{"formula": "ZnCu5O8", "sg": "F-43m", "case": "neutral Zn(Cu) (4-fold site), vs. pure elements, 28 atoms/cell", "xc": "BLYP", "remark": "doubtful: it includes the strain energy of another functional's geometry", "E_form [eV]": -1.50}
{"formula": "Ti3NbGe5Si3", "sg": "P2", "case": "neutral Ti vacancy (next to 5 Ge, 2 Nb, 5 Si and 2 Ti), 36-atom cell, from the pure elements", "xc": "HSE06", "remark": "doubtful: it includes the strain energy of another functional's geometry", "E_form [eV]": 4.01}
{"formula": "CrCo2Zn2", "sg": "I4/mmm", "case": "neutral H interstitial, 25-atom cell, from the pure elements", "xc": "BEEF-vdW", "remark": "doubtful: it includes the strain energy of another functional's geometry", "E_form [eV]": 0.51}
{"formula": "NiPt4RuGe4", "sg": "Amm2", "case": "neutral Vac(Ge) (next to 1 Ni and 6 Pt), vs. pure elements, 30 atoms/cell", "xc": "vdW-DF2", "remark": "doubtful: it includes the strain energy of another functional's geometry", "E_form [eV]": -0.08}
{"formula": "SnHfS2Te2", "sg": "P3m1", "case": "neutral Sn(Hf), vs. pure elements, 24 atoms/cell", "xc": "r2SCAN+rVV10", "remark": "doubtful: it includes the strain energy of another functional's geometry", "E_form [eV]": 3.55}
{"formula": "Mo3V13", "sg": "Amm2", "case": "neutral Va(V) (site 3 of 7), Mo-rich case, periodic cell with 32 atoms", "xc": "HSE06", "remark": "doubtful: it includes the strain energy of another functional's geometry", "E_form [eV]": 2.98}
{"formula": "ordered PtS0.2Se1.8", "sg": "P3m1", "case": "neutral Vac(Se) (site 1 of 9), vs. pure elements, 45 atoms/cell", "xc": "PET-MAD-S 1.6 (machine-learned potential)", "remark": "doubtful: it includes the strain energy of another functional's geometry", "E_form [eV]": 1.91}
{"formula": "Cu3SbSe4", "sg": "P-43m", "case": "neutral Vac(Sb), vs. pure elements, 32 atoms/cell", "xc": "PET-OMat-S (machine-learned potential)", "E_form [eV]": 1.97}
{"formula": "AgPt3La2Si4", "sg": "P-4m2", "case": "neutral Si(Pt) (5-fold site), vs. pure elements, 40 atoms/cell", "xc": "r2SCAN", "E_form [eV]": 2.06}
{"formula": "AlMg3Ba2", "sg": "R-3m", "case": "neutral Vac(Al), vs. pure elements, 24 atoms/cell", "xc": "HSE06", "remark": "doubtful: it includes the strain energy of another functional's geometry", "E_form [eV]": 0.84}
{"formula": "Sn2PtSc6", "sg": "P31m", "case": "neutral Vac(Sc) (14-fold site), vs. pure elements, 27 atoms/cell", "xc": "r2SCAN", "E_form [eV]": 2.20}
{"formula": "ordered Sc0.875In0.125N", "sg": "Pmmm", "case": "neutral Vac(N) (site 2 of 5), vs. pure elements, 32 atoms/cell", "xc": "PBEsol", "E_form [eV]": 3.64}
{"formula": "Al2Cu4HfSr", "sg": "P-6m2", "case": "neutral Vac(Sr), vs. pure elements, 32 atoms/cell", "xc": "HSE06", "remark": "doubtful: it includes the strain energy of another functional's geometry", "E_form [eV]": 2.45}
{"formula": "ordered In0.4Ga0.6P", "sg": "C2", "case": "neutral Vac(P) (site 2 of 3), vs. pure elements, 30 atoms/cell", "xc": "r2SCAN+rVV10", "E_form [eV]": 3.53}
{"formula": "Y2La2O", "sg": "P4/mmm", "case": "neutral Y(La), vs. pure elements, 30 atoms/cell", "xc": "PBEsol", "E_form [eV]": 0.17}
{"formula": "RuTa15", "sg": "Pm-3m", "case": "neutral O(i), Ru-rich case, periodic cell with 32 atoms", "xc": "HSE06", "remark": "doubtful: it includes the strain energy of another functional's geometry", "E_form [eV]": -4.03}
{"formula": "CsVP2S7", "sg": "C2", "case": "neutral S vacancy (site 2 of 4), 33-atom cell, from the pure elements", "xc": "PET-OMat-S (machine-learned potential)", "E_form [eV]": 1.00}
{"formula": "Al4GaP4Sb", "sg": "Cm", "case": "neutral Vac(P) (site 2 of 4), vs. pure elements, 30 atoms/cell", "xc": "SevenNet-0 (machine-learned potential)", "E_form [eV]": 2.80}
{"formula": "Mo5Cr4", "sg": "I4/mmm", "case": "neutral Mo vacancy (8-fold site), 27-atom cell, Cr-rich", "xc": "SevenNet-l3i5 (machine-learned potential)", "E_form [eV]": 2.15}
{"formula": "InZn2Y2", "sg": "P4/mbm", "case": "neutral In(Y), vs. pure elements, 30 atoms/cell", "xc": "LDA", "remark": "doubtful: it includes the strain energy of another functional's geometry", "E_form [eV]": 1.22}
{"formula": "IrMoZrHf", "sg": "F-43m", "case": "neutral Mo(Hf), vs. pure elements, 32 atoms/cell", "xc": "MACE-MPA-0 (machine-learned potential)", "E_form [eV]": 1.40}
{"formula": "Ag3PSe4", "sg": "P-43n", "case": "neutral O(i), vs. pure elements, 32 atoms/cell", "xc": "LDA", "remark": "doubtful: it includes the strain energy of another functional's geometry", "E_form [eV]": 0.06}
{"formula": "Al4Zn3PdCa2", "sg": "P-4m2", "case": "neutral Vac(Ca), vs. pure elements, 30 atoms/cell", "xc": "r2SCAN-L", "remark": "doubtful: it includes the strain energy of another functional's geometry", "E_form [eV]": 3.02}
{"formula": "CrLiCs2I6", "sg": "P-3m1", "case": "neutral O(i), vs. pure elements, 30 atoms/cell", "xc": "r2SCAN+rVV10", "remark": "doubtful: it includes the strain energy of another functional's geometry", "E_form [eV]": 1.82}
{"formula": "ScMnRuSi2", "sg": "I-4m2", "case": "neutral Si vacancy, 25-atom cell, from the pure elements", "xc": "HSE06", "remark": "doubtful: it includes the strain energy of another functional's geometry", "E_form [eV]": 2.96}
{"formula": "Ca2PtNi3", "sg": "R-3m", "case": "neutral C interstitial, 24-atom cell, from the pure elements", "xc": "MS2", "remark": "doubtful: it includes the strain energy of another functional's geometry", "E_form [eV]": 0.37}
{"formula": "Ca2K2PAs", "sg": "P4mm", "case": "neutral Vac(Ca), vs. pure elements, 24 atoms/cell", "xc": "HSE06", "remark": "doubtful: it includes the strain energy of another functional's geometry", "E_form [eV]": 4.40}
{"formula": "SnPt3S4Se4", "sg": "P3m1", "case": "neutral Se vacancy (site 2 of 4), 36-atom cell, from the pure elements", "xc": "HSE06+D3(BJ)", "remark": "doubtful: it includes the strain energy of another functional's geometry", "E_form [eV]": 2.47}
{"formula": "Zn5CdO6", "sg": "P31m", "case": "neutral Cd(Zn) (site 1 of 2), vs. pure elements, 36 atoms/cell", "xc": "r2SCAN", "E_form [eV]": 1.40}
{"formula": "Cs2NaScH6", "sg": "Fm-3m", "case": "neutral Na-on-Sc antisite, 40-atom cell, from the pure elements", "xc": "LDA", "remark": "doubtful: it includes the strain energy of another functional's geometry", "E_form [eV]": 5.26}
{"formula": "UOSe", "sg": "P4/nmm", "case": "neutral Li interstitial, 24-atom cell, from the pure elements", "xc": "rMS-RPBEl", "remark": "doubtful: it includes the strain energy of another functional's geometry", "E_form [eV]": -0.14}
{"formula": "WTa5", "sg": "Cmmm", "case": "neutral Vac(W), Ta-rich case, periodic cell with 24 atoms", "xc": "HSE06", "remark": "doubtful: it includes the strain energy of another functional's geometry", "E_form [eV]": 3.25}